Computed values

Within HSE06, monoclinic InGaTe3 [Cc] is found to have a high-frequency dielectric constant of 8.96, a refr. index of 2.99, a birefringence magnitude of 0.145, an optical reflectivity at photon energies below E_g of 0.249 and an electronic part of the polarisability (α_el) of 29.1 Å³ per formula unit. monoclinic EuPSe3 [P21/c] (600 K) was studied in r2SCAN+rVV10, where its κ_lat (a axis) equals 0.59 W/(m·K), its b-axis lattice thermal conductivity equals 0.63 W/(m·K) and its c-axis lattice thermal conductivity equals 0.72 W/(m·K). BiMgO(PO4) [P21/c] was studied in r2SCAN (remark: without LO-TO splitting), where its highest phonon wavenumber at q = 0 (without LO–TO splitting) equals 1123 1/cm. Within r2SCAN, the tantalum 4f core state in M'-LuTaO4 (reference: tantalum, in space group 229) is found to have a binding energy relative to the valence band maximum of 23.41 eV, a core-level shift (CLS) of 1.81 eV, a ΔBE (initial-state contribution) of -0.16 eV and a screening contribution to the core-level shift of 1.97 eV. trigonal Gd2CF2 [P-3m1] was studied in r2SCAN, where its c_v at 298 K equals 0.300 J/g·K. Mobile holes (h⁺) in monoclinic Cu2HgSiTe2S2 [C2] was studied in HSE06 + spin-orbit coupling, where its Seebeck coefficient α for a doping density of 1e+18/cm³ at 900 K equals 613 uV/K, its Seebeck coefficient α for a doping density of 1e+19/cm³ at 900 K equals 438 uV/K, its Seebeck coefficient α for a doping density of 1e+20/cm³ at 900 K equals 263 uV/K and its Seebeck coefficient α for a doping density of 1e+21/cm³ at 900 K equals 137 uV/K. hexagonal FrAs4O6Cl [P6/mmm] (300 K) was studied in r2SCAN+rVV10, where its lattice contribution to the thermal conductivity equals 3.1 W/(m·K), its lattice contribution to thermal conductivity in the isotopically pure limit equals 3.1 W/(m·K), its lattice thermal conductivity including grain-boundary scattering (100 nm grains) equals 2.8 W/(m·K), its lattice thermal diffusivity α_L equals 1.8 mm²/s, its isochoric volumetric heat capacity equals 1.71 MJ/(m³ K) and its heat-capacity-weighted anharmonic phonon linewidth as a percentage of frequency equals 6.6. Within r2SCAN+U, triclinic MgFeP2O7 [P-1] (remark: without LO-TO splitting) is found to have a highest phonon wavenumber at q = 0 (without LO–TO splitting) of 1171 1/cm. rhombohedral NiSnO3 [R-3] was studied in r2SCAN+U, where its Ni phonon band center equals 215 1/cm, its Sn phonon band center equals 212 1/cm and its O phonon band center equals 460 1/cm. triclinic La4Zr3O12 [P-1] was studied in r2SCAN (remark: without LO-TO splitting), where its highest phonon wavenumber at q = 0 (without LO–TO splitting) equals 687 1/cm. monoclinic CuMg4O5 [C2/m] was studied in r2SCAN, where its averaged Cu self-IFC equals 190 N/m, its averaged Mg self-IFC equals 187 N/m and its averaged O self-IFC equals 190 N/m. Mobile holes (h⁺) in orthorhombic AgGaSeS [I212121] was studied in HSE06 + spin-orbit coupling, where its Seebeck coefficient α for a doping density of 1e+18/cm³ at 300 K equals 502 uV/K, its Seebeck coefficient α for a doping density of 1e+19/cm³ at 300 K equals 313 uV/K, its Seebeck coefficient α for a doping density of 1e+20/cm³ at 300 K equals 167 uV/K and its Seebeck coefficient α for a doping density of 1e+21/cm³ at 300 K equals 87 uV/K.